First-principles data

- triclinic Ba$_8$Cu$_3$Au$_3$Zn$_2$ (P1): DFT (r2SCAN) density of states N(E) averaged over approximately E$_F$ ± 0.4 eV 0.751 states/eV per atom
- NpAsS (P4/nmm): DFT (r2SCAN) density of states N(E) averaged over approximately E$_F$ ± 0.2 eV 0.537 states/eV per atom, spin polarization around the Fermi energy 68.94 %, highest spin magnetic moment among all atomic sites 3.546 Bohr magnetons
- trigonal ordered In$_{0.5}$Ga$_{0.5}$P (P3m1): MACE-MPA-0 (machine-learned potential) average volume per atom 23.9 Å^3/atom
- Sc2InGaN4 (Ima2), at 5 GPa: DFT (r2SCAN) average volume per atom 13.6 Å^3/atom
- monoclinic PbCdSn$_4$Se$_6$ (P2/m), at 6 gigapascals: mBEEF average volume per atom 24.5 Å^3/atom
- triclinic B$_5$P$_2$AsSb$_2$ (P1), P1 atomic arrangement with 56% mixed pairs: DFT (LDA) electron effective mass m* 0.29 mₑ
- CaCoNiGe2 (P42/mmc): DFT (r2SCAN) D$_{calc}$ 6.161 g/cm3, mean nearest-neighbor separation 2.498 Å, lattice constant a 4.026 Å, unit-cell edge length c 10.07 Å, mean Ge-site bond distance (CN = 5) 2.402 Å
- BaSr3Au4Si4 (C2/m): SevenNet-l3i5 (machine-learned potential) arithmetic mean of the Voigt and Reuss shear moduli 19.61 GPa, isotropic Young's modulus in the Voigt–Reuss–Hill (VRH) scheme 53.02 GPa, Poisson's ratio (Voigt–Reuss–Hill average) 0.352, polycrystalline longitudinal sound velocity 3.512 km/s, polycrystalline shear wave velocity 1.680 km/s, elastic Debye temperature θ$_D$ 190.1 K